EAM (force field) predicts that TaNi5 (No. 216) has a Hill shear modulus of 63.66 GPa, an E_Hill of 168.3 GPa, an elastic stiffness coefficient c11 of 226.8 GPa, an elastic stiffness coefficient c12 of 122.8 GPa, an elastic stiffness coefficient c44 of 72.89 GPa and a VRH Poisson's ratio of 0.322.
sX-LDA gives AgCuHgGeS4 (I-4) (-3% uniaxial strain along [100]) a calculated minimum vertical band gap of 1.109 eV.
HSE06 hybrid DFT gives KScTe4 (P4/nbm) (on the lattice of KGdTe4) a calculated minimum vertical band gap of 1.406 eV.
r2SCAN meta-GGA gives Ba3Ag2Sb4 (No. 12) a shortest Ba nearest-neighbour distance of 3.569 Å and a longest Ba–neighbour distance in the first coordination sphere of 3.829 Å.
r2SCAN meta-GGA predicts that NpSb2 (P4/nmm) (remark: not the ground state) has a net magnetization of 1.11 μB per atom.
BEEF-vdW predicts that Mo5CuAl4 (No. 123) (constrained to the Ti5CuAl4 lattice) has a density of states within about 0.2 eV of the Fermi energy of 0.844 states/eV per atom.
DFT (PBEsol) predicts that CoSnBiSb (Pm) has a mean atomic volume of 29.0 Å^3/atom.
SG4 predicts that Fr2HfF6 (No. 164) has a ΔEf of -3.37 eV per atom.
HSE06+D3 gives Kr (No. 166) an incompressibility of 2 GPa. In experiments on Kr (fcc, Fm-3m), the bulk modulus is 3.5 GPa (0 K, adiabatic).
r2SCAN meta-GGA gives Sr3TeS6 (C2/m) (remark: doubtful: the gap is so narrow that the bands may be inverted) an electron effective mass of 0.60 m_e.
SevenNet-l3i5+D3(BJ) (machine-learned potential) predicts that ScSbSe3 (No. 11) has an incompressibility of 35 GPa.
GAM predicts that Cs2USe4 (No. 139) has a ΔEf of -1.03 eV per atom.